DFT results

K2Zn3SiAs4 (C222) / HSE06 / complexity factor of the electrons in HSE06 1.5 / electron mass in HSE06, in the lightest direction 0.18 mₑ / electron mass in HSE06, in the heaviest direction 1.59 mₑ / least vertical distance from the electrons' band to the next, near its edge, in HSE06 0.95 eV / assured complexity factor of the electrons in HSE06 1.46 / assured density-of-states mass of the electrons in HSE06 0.34 mₑ
Sr3Si2As4 (C2/c) / HSE06 / complexity factor of the electrons in HSE06 1.8 / electron mass in HSE06, in the lightest direction 0.23 mₑ / electron mass in HSE06, in the heaviest direction 2.80 mₑ / least vertical distance from the electrons' band to the next, near its edge, in HSE06 0.30 eV / assured complexity factor of the electrons in HSE06 1.8 / assured density-of-states mass of the electrons in HSE06 0.61 mₑ
MgIn2S4 (Fd-3m) / HSE06 / complexity factor of the electrons in HSE06 2.3 / electron mass in HSE06, in the lightest direction 0.40 mₑ / electron mass in HSE06, in the heaviest direction 0.40 mₑ / least vertical distance from the electrons' band to the next, near its edge, in HSE06 0.01 eV / assured complexity factor of the electrons in HSE06 2.3 / assured density-of-states mass of the electrons in HSE06 0.69 mₑ
In7Te10 (R32) / HSE06 / complexity factor of the electrons in HSE06 1.1 / electron mass in HSE06, in the lightest direction 0.39 mₑ / electron mass in HSE06, in the heaviest direction 0.44 mₑ / least vertical distance from the electrons' band to the next, near its edge, in HSE06 0.05 eV / assured complexity factor of the electrons in HSE06 1 / assured density-of-states mass of the electrons in HSE06 0.37 mₑ